Crystal & Symmetry & Functional & Result \\
\hline
La2Fe2C2N & C2/m & r²SCAN & mean atomic volume 14.3 A^3/atom \\
triclinic GaV2O5 & P-1 & r2SCAN+U & effective mass of electrons 2.70 m0 \\
triclinic C12H8F2OS & P-1 & r2SCAN+rVV10 & formation energy per atom -0.19 eV per atom \\
Ca5CdO6 & C2/m & r²SCAN & shear modulus 75.0 GPa; Young's modulus 186 GPa; ν 0.24; D_calc 4.16 g/cm^3; bulk modulus under hydrostatic loading 121 GPa; universal anisotropy index (5G_V/GR + KV/KR − 6) 0.00 \\